Relaxed structures from a DFT study of these cases:
- the reaction Mn* + Cl* + iPrOH(g) → Mn(OiPr)* + HCl(g) at a top Mn atom (originally bonded to 5 Cl) on MnCl2(10-14)
- the reaction Mn(OiPr)* + Cl* → Mn vacancy + MnCl(OiPr)(g) at a top Mn atom (originally bonded to 5 Cl) on MnCl2(10-14)
- the reaction Mn* + 2 Cl* → Mn vacancy + MnCl2(g) at a top Mn atom (originally bonded to 5 Cl) on MnCl2(10-14)
- the reaction Mn* + 2 Cl* + iPrOH(g) → Mn vacancy + MnCl(OiPr)(g) + HCl(g) at a top Mn atom (originally bonded to 5 Cl) on MnCl2(10-14)
- the etch reaction MnCl2(s) + iPrOH(g) → MnCl(OiPr)(g) + HCl(g) of bulk MnCl2 (R-3m)
- a top Mn atom (originally bonded to 5 Cl) carrying 1 OiPr (the surface has 1 Cl fewer) on MnCl2(10-14)

They can include metastable forms and reference structures, such as a clean host or a free molecule. Learned potentials proposed many of the starting structures, and made any amorphous part.

A slab (C3Cl47H7Mn24O, net moment 120 μB), relaxed in r2SCAN+rVV10 with the first 18 atoms held:
82
Lattice="13.1473 0 0 5.2802 12.0403 0 0 0 27.5" pbc="T T F"
Cl 13.055 0.14 6
Cl 2.979 2.147 6
Cl 6.051 4.154 6
Cl 9.121 6.161 6
Cl 12.193 8.168 6
Cl 15.264 10.174 6
Cl 8.175 0.903 6.336
Cl 11.246 2.909 6.336
Cl 14.317 4.916 6.336
Cl 4.241 6.923 6.336
Cl 7.312 8.93 6.336
Cl 10.383 10.937 6.336
Mn 10.707 0.38 6.488
Mn 13.779 2.386 6.488
Mn 3.703 4.393 6.488
Mn 6.774 6.4 6.488
Mn 9.845 8.407 6.488
Mn 12.916 10.414 6.488
Mn 8.021 1.133 8.824
Mn 11.098 3.138 8.825
Mn 14.174 5.15 8.825
Mn 7.127 9.161 8.849
Mn 10.232 11.159 8.828
Cl 10.524 0.657 8.921
Cl 5.543 1.569 8.876
Cl 13.604 2.666 8.921
Cl 8.619 3.578 8.882
Cl 3.531 4.693 8.929
Cl 11.692 5.585 8.872
Cl 6.593 6.675 8.934
Mn 4.103 7.185 8.851
Cl 14.768 7.6 8.878
Cl 9.639 8.683 8.928
Cl 12.737 10.686 8.922
Cl 7.753 11.598 8.883
Cl 4.687 9.592 8.955
Cl 13.055 0.142 11.313
Cl 12.17 8.168 11.337
Cl 7.963 1.215 11.382
Mn 5.489 1.649 11.434
Cl 2.995 2.157 11.353
Cl 11.046 3.23 11.385
Mn 8.568 3.653 11.438
Cl 6.062 4.14 11.378
Cl 14.109 5.242 11.379
Mn 11.638 5.677 11.428
Cl 9.13 6.143 11.366
Mn 14.686 7.702 11.413
Cl 15.281 10.183 11.368
Cl 10.175 11.251 11.384
Mn 7.689 11.707 11.425
Cl 4.027 7.275 11.467
Cl 7.075 9.259 11.467
Mn 4.62 9.714 11.691
Mn 12.733 0.408 13.711
O 17.408 10.304 13.733
Mn 2.8 2.379 13.791
Mn 5.92 4.34 13.817
Mn 9.032 6.373 13.805
Mn 12.038 8.47 13.774
Mn 15.215 10.478 13.794
Cl 5.353 1.844 13.939
Cl 8.446 3.836 13.938
Cl 11.507 5.879 13.932
Cl 14.491 7.86 13.879
Cl 7.58 11.908 13.887
Cl 10.421 0.764 14.25
Cl 13.601 2.594 14.302
Cl 3.574 4.61 14.343
Cl 6.693 6.582 14.335
Cl 9.7 8.647 14.321
Cl 12.85 10.664 14.353
H 5.954 9.435 14.548
H 4.068 7.75 14.555
C 4.946 9.704 14.883
C 4.215 8.471 15.357
H 16.385 8.739 15.773
H 5.613 11.613 15.755
C 5.035 10.716 16.014
H 4.786 7.98 16.146
H 17.188 11.021 16.348
H 5.561 10.274 16.862

A slab (C3Cl47H7Mn24O, net moment 120 μB), relaxed in r2SCAN+rVV10 with the first 18 atoms held:
82
Lattice="13.1473 0 0 5.2802 12.0403 0 0 0 27.5" pbc="T T F"
Cl 13.055 0.14 6
Cl 2.979 2.147 6
Cl 6.051 4.154 6
Cl 9.121 6.161 6
Cl 12.193 8.168 6
Cl 15.264 10.174 6
Cl 8.175 0.903 6.336
Cl 11.246 2.909 6.336
Cl 14.317 4.916 6.336
Cl 4.241 6.923 6.336
Cl 7.312 8.93 6.336
Cl 10.383 10.937 6.336
Mn 10.707 0.38 6.488
Mn 13.779 2.386 6.488
Mn 3.703 4.393 6.488
Mn 6.774 6.4 6.488
Mn 9.845 8.407 6.488
Mn 12.916 10.414 6.488
Mn 8.022 1.131 8.832
Mn 11.1 3.136 8.83
Mn 14.168 5.156 8.836
Mn 4.085 7.152 8.831
Mn 7.163 9.165 8.83
Mn 10.23 11.167 8.836
Cl 10.524 0.656 8.93
Cl 5.549 1.572 8.888
Cl 13.597 2.665 8.931
Cl 8.617 3.58 8.864
Cl 3.519 4.663 8.925
Cl 11.687 5.58 8.878
Cl 6.593 6.675 8.925
Cl 14.761 7.6 8.905
Cl 9.67 8.686 8.925
Cl 4.684 9.596 8.882
Cl 12.739 10.692 8.93
Cl 7.75 11.606 8.891
Cl 9.13 6.175 11.342
Cl 13.053 0.117 11.392
Cl 7.969 1.245 11.409
Cl 2.98 2.136 11.361
Cl 11.018 3.236 11.398
Mn 8.54 3.701 11.41
Cl 6.036 4.153 11.352
Cl 14.109 5.245 11.4
Mn 11.638 5.681 11.438
Cl 4.033 7.226 11.386
Cl 12.205 8.158 11.36
Cl 7.119 9.247 11.387
Mn 4.626 9.673 11.444
Cl 15.286 10.196 11.43
Cl 10.17 11.257 11.403
Mn 5.483 1.657 11.453
Mn 14.715 7.707 11.491
Mn 7.684 11.691 11.471
Mn 2.76 2.391 13.791
Mn 5.842 4.432 13.785
Mn 8.944 6.463 13.776
Mn 12.071 8.4 13.8
Mn 12.809 0.302 13.852
Cl 5.349 1.903 13.945
Cl 8.408 3.934 13.909
Cl 11.475 5.88 13.935
Cl 4.548 9.782 13.913
Mn 15.189 10.557 13.897
Cl 14.567 7.904 13.976
Cl 7.547 11.925 13.971
Cl 13.536 2.614 14.203
Cl 12.777 10.665 14.203
Cl 3.496 4.628 14.314
Cl 6.593 6.663 14.293
Cl 9.718 8.67 14.32
O 10.876 0.196 14.471
H 8.415 1.192 14.88
H 10.711 2.184 14.969
C 10.506 1.211 15.433
C 9.035 1.131 15.774
H 8.807 0.197 16.296
H 12.431 1.12 16.445
H 8.761 1.96 16.429
C 11.364 1.051 16.677
H 11.171 0.083 17.146
H 11.142 1.838 17.4

A slab (C3Cl47H7Mn24O, net moment 120 μB), relaxed in r2SCAN+rVV10 with the first 18 atoms held:
82
Lattice="13.1473 0 0 5.2802 12.0403 0 0 0 27.5" pbc="T T F"
Cl 13.055 0.14 6
Cl 2.979 2.147 6
Cl 6.051 4.154 6
Cl 9.121 6.161 6
Cl 12.193 8.168 6
Cl 15.264 10.174 6
Cl 8.175 0.903 6.336
Cl 11.246 2.909 6.336
Cl 14.317 4.916 6.336
Cl 4.241 6.923 6.336
Cl 7.312 8.93 6.336
Cl 10.383 10.937 6.336
Mn 10.707 0.38 6.488
Mn 13.779 2.386 6.488
Mn 3.703 4.393 6.488
Mn 6.774 6.4 6.488
Mn 9.845 8.407 6.488
Mn 12.916 10.414 6.488
Mn 8.027 1.133 8.832
Mn 11.096 3.138 8.835
Mn 14.163 5.154 8.836
Mn 4.087 7.158 8.832
Mn 7.161 9.169 8.83
Mn 10.225 11.173 8.838
Cl 10.529 0.657 8.927
Cl 5.554 1.573 8.888
Cl 13.594 2.664 8.929
Cl 8.618 3.584 8.873
Cl 3.516 4.67 8.922
Cl 11.684 5.58 8.896
Cl 6.594 6.678 8.922
Cl 14.759 7.596 8.896
Cl 9.667 8.689 8.923
Cl 4.687 9.6 8.887
Cl 12.737 10.696 8.928
Cl 7.749 11.61 8.906
Cl 13.028 0.125 11.426
Cl 7.975 1.245 11.403
Cl 2.993 2.132 11.356
Cl 11.013 3.235 11.411
Mn 8.537 3.7 11.419
Cl 6.037 4.154 11.351
Cl 14.103 5.244 11.406
Cl 9.124 6.175 11.358
Cl 4.03 7.226 11.392
Cl 12.204 8.161 11.362
Cl 7.124 9.246 11.389
Mn 4.644 9.675 11.448
Cl 15.293 10.168 11.393
Cl 10.166 11.261 11.403
Mn 5.49 1.653 11.451
Mn 11.634 5.676 11.46
Mn 14.712 7.691 11.471
Mn 7.67 11.695 11.494
Mn 2.8 2.369 13.791
Mn 5.847 4.441 13.783
Mn 8.947 6.474 13.787
Mn 12.05 8.481 13.789
Mn 12.725 0.37 13.887
Cl 5.356 1.895 13.945
Cl 8.377 3.92 13.923
Cl 4.572 9.802 13.917
Mn 15.215 10.46 13.85
Cl 11.459 5.913 13.953
Cl 14.544 7.918 13.973
Cl 7.536 11.926 13.981
Cl 13.587 2.63 14.164
Cl 12.805 10.737 14.189
Cl 3.509 4.624 14.317
Cl 6.602 6.676 14.303
Cl 9.706 8.705 14.31
O 10.8 0.159 14.454
H 10.879 2.807 14.914
H 9.055 1.099 14.998
C 10.036 0.887 15.443
C 10.707 2.194 15.798
H 11.665 2.017 16.294
H 14.635 11.109 16.428
H 10.073 2.763 16.482
C 9.857 0.01 16.672
H 16.11 11.823 17.116
H 9.243 0.515 17.42

A molecule (C3ClH7MnO, net moment 5 μB), relaxed in r2SCAN+rVV10:
13
C3ClH7MnO
Mn -0.099 1.639 2.016
Cl -0.147 3.545 3.067
O -0.11 -0.008 1.302
C 0.192 -0.653 0.086
C 1.03 0.248 -0.809
C -1.096 -1.087 -0.594
H 0.78 -1.549 0.33
H 0.46 1.145 -1.075
H 1.946 0.552 -0.299
H 1.309 -0.256 -1.736
H -1.686 -0.211 -0.875
H -0.887 -1.666 -1.496
H -1.691 -1.7 0.083
